HSE06+D3 predicts that VPO5 [P4/nmm] (remark: doubtful: two programs disagree under rVV10) has a lowest zone-center optical phonon frequency (negative if imaginary) of 67.91 cm⁻¹. HSE06 gives BaPdSiGe2 [I4mm, tetragonal] (+3% biaxial strain in the (100) plane, other dimensions held) a lowest zone-center optical phonon frequency (negative if imaginary) of 91.72 cm⁻¹.